Calculated properties

wurtzite GaN, complex of interstitial N and a B dopant on a Ga site, charge +3, Cs symmetry, local vibrational mode: the highest of 13, shared by the defect's N and B
functional: r²SCAN
ω_harm: 1317 cm-1
harmonic LVM frequency (defect nitrogen as ¹⁵N instead of ¹⁴N): 1290 cm-1
mode wavenumber in the harmonic approximation (defect B as B-10 rather than B-11): 1333 cm-1

α-cristobalite SiO2(101) slab bearing 4.9 single silanols (≡Si-OH) per square nanometer of surface, band of the O-H stretch of weakly hydrogen-bonded OH bonded to Si (the lower in wavenumber of 2 such; 3 modes per cell) at the reacting site before the step O-SiMe3* + Al2Me6 → O-Al2Me5* + SiMe4 (earlier: SiMe3(NMe2) binds at O-H and loses NMe2 as HNMe2), 1.6 nm² cell
functional: r²SCAN+rVV10
remark: such values missed their lab check in r2SCAN+rVV10
intensity-weighted mean harmonic frequency: 3692 cm-1
harmonic frequency with H replaced by D: 2689 cm-1

β-Si3N4(0001) with 6.0 NH2/nm² and 6.0 NH/nm², band of the antisymmetric Si-N stretch of NH bonded to two Si (2 modes per cell) at the reacting site after the step N-H* + HfI4 → N-HfI3* + HI, 1.5 nm² cell
functional: r²SCAN+rVV10
remark: such values missed their lab check in r2SCAN+rVV10; the product may have lower forms
intensity-weighted mean harmonic frequency: 953 cm-1

a-HfO2 terminated by OH at an areal density of 6.7 nm⁻², band of the Hf-O stretch of OH bonded to two Hf (one mode per cell) at the reacting site after the step O-H* + HfCl4 → O-HfCl3* + HCl, 1.2 nm² cell
functional: rev-vdW-DF2
remark: such values missed their lab check in r2SCAN+rVV10; one small patch, and a learned potential made the glass; the product may have lower forms; less sure, as it couples to atoms that were held
harmonic vibrational wavenumber ν̃: 527 cm-1

wurtzite AlN in P63mc, Si on Al's site next to a vacancy of Al, charge 0, C1 symmetry, local vibrational mode: the only one, mainly a stretch of N-Si
functional: HSE06 at r²SCAN's lattice
ω_harm: 970 cm-1

a-InGaZnO4 terminated by OH at an areal density of 6.9 nm⁻², band of the Si-O stretch of O bonded to Ga and Si (mixed with the Ga-O stretch of O bonded to Ga and Si; one mode per cell) at the reacting site before the step O-H* + O-SiH2(NHtBu)* → (O)2SiH2* + tBuNH2 (earlier: SiH2(NHtBu)2 binds at O-H and loses NHtBu as tBuNH2), 1.2 nm² cell
functional: r²SCAN+rVV10
remark: such values missed their lab check in r2SCAN+rVV10; one small patch, and a learned potential made the glass
harmonic vibrational wavenumber ν̃: 984 cm-1
harmonic frequency with H replaced by D: 981 cm-1

hydroxylated α-Al2O3(0001), with 15.3 bridging OH per nm², band of the O-H stretch of OH bonded to two Al (2 modes per cell) at the reacting site before the step O-H* + (O)2HfCl2* → (O)3HfCl* + HCl (earlier: HfCl4 binds at O-H and loses Cl as HCl, then the grafted group loses Cl as HCl to another O-H), 1.4 nm² cell
functional: GGA-PBEsol
remark: such values missed their lab check in r2SCAN+rVV10
intensity-weighted mean harmonic frequency: 3668 cm-1

cubic Y2O3 in Ia-3, interstitial O next to interstitial O, charge -2, C1 symmetry, local vibrational mode: the 3rd highest of 4
functional: RPBE at r²SCAN's lattice
remark: its lab check passed, but had no case like this; may lie within the host's longitudinal optical band
ω_harm: 632 cm-1

hydroxylated (0001) face of La2O3 in the hexagonal phase with an areal density of 10.0 OH per nm², band of the antisymmetric La-O stretch of O bonded to Hf and three La (one mode per cell) at the reacting site after the step O-H* + O-HfCl3* → (O)2HfCl2* + HCl (earlier: HfCl4 binds at O-H and loses Cl as HCl), 1.2 nm² cell
functional: r²SCAN+rVV10
remark: such values missed their lab check in r2SCAN+rVV10; one of several forms of this termination; the product may have lower forms
harmonic vibrational wavenumber ν̃: 471 cm-1

clean (0001) surface of ruthenium, band of the symmetric C-H stretch of CH3 bonded to Al (one mode per cell) at the reacting site before the step AlMe2* → AlMe* + Me* (earlier: AlMe3 monomer dissociates at its bond to Me), 1.0 nm² cell
functional: r²SCAN+rVV10
remark: such values missed their lab check in r2SCAN+rVV10; one Me had left the Al atom beforehand, which the equation doesn't show; other bonds also changed, which the equation doesn't show
harmonic vibrational wavenumber ν̃: 3003 cm-1
band position with Morse anharmonic correction: 2875 cm-1
harmonic frequency with H replaced by D: 2154 cm-1

(110)-oriented silicon with hydrogen surface termination outside the reaction site, band of the Ge-H stretch of GeH3 bonded to Ge (one mode per cell) at the reacting site after the step Ge2H6(g) → GeH3* + GeH3* (at two bonded surface atoms (bare Si and bare Ge)), 1.3 nm² cell
functional: GGA-PBEsol
remark: the product may have lower forms
harmonic vibrational wavenumber ν̃: 2100 cm-1

4H-SiC, complex of a S dopant on a C site and a P dopant on a Si site, 4H polytype, charge +1, Cs symmetry, local vibrational mode: the 3rd highest of 3, mostly of atoms other than the defect's P, in a phonon gap
functional: RPBE at r²SCAN's lattice
remark: its lab check passed, but had no case like this
ω_harm: 677 cm-1